Calculated properties

According to scalar-relativistic PBE0, the technetium–thallium neutral-atom pair in isolation (lowest state found, referenced to the free atoms) (remark: not checked against measurements; lacks spin-orbit coupling, which matters here) has an interaction energy at a separation of 1.1 Å of 183.1 eV, an interaction energy at a separation of 1.2 Å of 120.6 eV, an interaction energy at a separation of 1.3 Å of 80.20 eV, an interaction energy at a separation of 1.4 Å of 53.67 eV, an interaction energy at a separation of 1.5 Å of 36.10 eV and an interaction energy at a separation of 1.6 Å of 23.81 eV. According to GGA-PBEsol, Sr-doped wurtzite ZnO with Sr on 16.7% of cation sites (no applied stress, one quasirandom Zn40Sr8O48 supercell, lowest-energy route found for polarity inversion of 48 f.u., path unconstrained) (remark: not checked against measurements) has a polarization switching barrier of 35.7 meV per formula unit. According to DD-r²SCAN, a Hg dopant on a Hf site in m-HfO2 (net magnetization 1 μB (q = -3), 0 μB (q = -4), metastable geometry for q = -4) (remark: one charge is never the lowest (negative U); such values missed their lab check) has a vertical electron photoionization energy of the defect in charge state -4 of 3.12 eV. At the ωB97M(2) with measured sublimation enthalpies level, the reaction 2 MoOF4(g) + 3/4 Si2H6(g) → Mo(s) + MoO2F2(g) + 3/2 SiF4(g) + 9/4 H2(g) (remark: the same calculation in ωB97M-V missed its lab check) shows an enthalpy of reaction at 298 K of -7.50 eV. According to PBEsol ΔSCF on r²SCAN+rVV10 geometries, a C atom (in C11H24N3Zr; bonded to 3 H and N; C-N 1.44 Å; one of 2 alike) of reacted ZrCp(NMe2)3 (turned into C11H24N3Zr (with H from the slab, on O)) on a-SiO2 functionalized with OH at 4.1 groups/nm² (surface concentration Γ = 0.69 nm⁻²) (remark: not checked against measurements; one small patch, and a learned potential made the glass; the surface is metastable, as it has a lower form; other products may be lower) has a C 1s core-level shift (CLS) referenced to C with 3 H and one N as bonded neighbors in an isolated ZrCp(NMe2)3 molecule of -0.59 eV. At the LAK + Landauer transport level, bcc W asymmetric Σ27 35.4° (1 -4 1)/(-11 -4 5) grain boundary with interstitial O (number 29 of 88 candidate sites, most stable first, ranked by a machine-learned force field, solute areal density 0.78 nm⁻²) (remark: the same calculation in r2SCAN missed its lab check on pure metals' clean boundaries; the solute changed the boundary's structure) shows a Δγ_GB (specific resistance change from the clean GB) of 0.090 fΩ m², a resistance-area product of 1.75 fΩ m², a mean electron reflection probability for incidence from the (1 -4 1) grain of 57.5 %, a mean electron reflection probability for incidence from the (-11 -4 5) grain of 55.8 % and a specific Landauer conductance (per unit area) of 0.3246 ×10¹⁵ S/m². At the ωB97X-D3(BJ) level, the gas-phase formation of AlClF2 and BCl2F from AlF3 and BCl3 via ligand exchange shows a ΔS_rxn at 298 K and 1 bar of 19.1 J/(mol K) and a ZPE correction to ΔH_rxn of 1.5 kJ/mol. At the r²SCAN level, an As dangling bond (backed by one As, one Ga and one In) with added H near the interface of Al2O3 on As-terminated In0.5Ga0.5As(001) (distance from interface 1 0.9 Å, within In0.5Ga0.5As, upper (001) face ending in As and adjoining Al2O3) (remark: one site in one model; a lower structure may be missing; not checked against measurements) shows a ΔE_rxn for passivation at E_F = (E_C + E_V)/2 of In0.5Ga0.5As (molecular H2 reservoir, negative = exothermic) of -0.36 eV. At the ωB97M-V/SMD//B3LYP-D4 level, the aqueous oxidation of the Si-Si bond of SiH3-SiH3 (a cluster model of silicon) by H2SO5 (extra explicit H2O: 3, etchant: 1 M and preassociated, oxidation: single-step) (remark: this method missed its lab check; the change with temperature is unreliable) shows a Gibbs free energy of activation ΔG‡ at 80 °C for the greatest climb from the reactants or any previously reached minimum of 144.6 kJ/mol, a log₁₀(k_TST/s⁻¹) per bond (80 °C, [preassociated etchant] = 1 M) of -8.5, a Gibbs free energy of activation ΔG‡ at 130 °C for the greatest climb from the reactants or any previously reached minimum of 152.2 kJ/mol and a log₁₀(k_TST/s⁻¹) per bond (130 °C, [preassociated etchant] = 1 M) of -6.8. At the scalar-relativistic ωB97M-V level, the iron–niobium neutral-atom pair in isolation (lowest state found, referenced to the free atoms) (remark: not checked against measurements) shows an interaction energy at a separation of 0.25 Å of 10829.3 eV, an interaction energy at a separation of 0.3 Å of 7075.5 eV, an interaction energy at a separation of 0.35 Å of 4711.7 eV, an interaction energy at a separation of 0.4 Å of 3281.1 eV, an interaction energy at a separation of 0.45 Å of 2349.4 eV and an interaction energy at a separation of 0.5 Å of 1714.3 eV. At the LDA level, rhombohedral BaTiO3 (remark: the same calculation in r2SCAN+rVV10 missed its lab check; the cell is polar, so this may be a frozen ferroelectric's response) shows a static k value (at 0 K) of 90. At the PBEsol ΔSCF on r²SCAN+rVV10 geometries level, a surface Al atom (bonded to 5 O; 1.6 Å below the adsorbate-free surface's top heavy atom; one of 2 alike) beside intact adsorbed MoOCl4 on pristine α-Al2O3(0001) (surface concentration Γ = 0.73 nm⁻²) (remark: its lab check passed, but had no case like this; partly dissociated, with a bond stretched by over 18%; its calibration, in a metal, may not carry over; a bond of the surface opens) shows an Al 2p3/2 core-electron binding energy (CEBE) from the adsorbate-free substrate's vacuum level on a scale anchored to one measured line of 78.49 eV. According to PBEsol at r²SCAN's lattice, the complex formed by H at an interstitial site and H at an interstitial site in β-Ga2O3 (C2/m, no. 12) (charge 0, Cs symmetry, local vibrational mode: the highest of 4, mainly a stretch of H-H) (remark: the structure may be metastable in r2SCAN) has an ω_harm of 4081 cm⁻¹. According to LAK on r²SCAN geometries, an O atom (bonded to 2 In and 1 Ga at 1.87 to 2.16 Å) in a-InGaZnO (In:Ga:Zn = 2:2:1) (pristine structure from quench run 5) (remark: such values missed their lab check; a learned potential made the glass) has an electric quadrupole coupling constant C_Q of the O-17 nucleus of 4.27 MHz. According to r²SCAN+rVV10//rev-vdW-DF2, the reaction Mo((CH3)3CN)2(N(CH3)2)2(g) + 2 SiH3N(CH3)2(g) → MoSi2(s) + 2 CH3C(CH2)CH3(g) + 4 CH3NCH2(g) + 6 H2(g) + N2(g) (remark: this method missed its lab check, putting depositions too far uphill) has a reaction energy (electronic) of 5.80 eV, a Gibbs free energy of reaction at 200 °C and 1 bar partial pressure of each gas of -1.88 eV, a Gibbs free energy of reaction at 300 °C and 1 bar partial pressure of each gas of -3.23 eV and a Gibbs free energy of reaction at 400 °C and 1 bar partial pressure of each gas of -4.58 eV. At the r²SCAN+rVV10 level, the reaction Si-O + H2 → Si-H + H-O of one molecule with one Si-O bond in porous OSG low-k dielectric (SiCOH) with Si:CH3 = 3:2 (represented by Si27C18O45H54) (one bond chosen for a low TS, 1.62 Å long, coordination 3 O + 1 C at the attacked Si and 2 Si at the leaving O, angle at that O 136°) (remark: not checked against measurements; the glass is a bond-switching model) shows an encounter complex energy relative to the infinitely separated molecule and glass of -0.10 eV.